First-principles data

monoclinic HfO2 [P21/c], Sr on Hf's site, net spin 1 μB at charge -1 and 0 μB at charge -2 by DD-r2SCAN (remark: one charge is never the lowest (negative U); from an extrapolated curve; such values missed their lab check) -> structural relaxation energy of the q = -1 state from the atomic positions of the q = -2 state 1.37 eV, S (q = -1, from the q = -2 geometry) 42
Mo(110) with one threefold-site O atom per two top-layer Mo atoms (2×1 periodicity), I atom (bonded to Hf) of intact adsorbed HfI4, coverage 0.89 per nm² by r2SCAN+rVV10 -> interatomic distance between bonded I and Hf atoms 2.75 Å, vertical position with respect to the top non-H surface atom prior to adsorption 4.2 Å
gas-phase dissociation SnCl3(SMe) → SnCl2(SMe) + Cl by ωB97M-V//ωB97X-D3(BJ) (remark: not checked against measurements) -> bond strength (BDE, 0 K) 3.59 eV
bare Ru(0001) substrate, ordered monolayer of the sulfonic acid C4H10O3S (R-SO3H → RSO3* + ½ H2, R = butyl), 4.54 molecules per nm², 2 per cell by r2SCAN+rVV10 on rev-vdW-DF2 geometries (remark: this kind of calculation missed its lab check; such changes were mostly too negative) -> ΔΦ -3.05 eV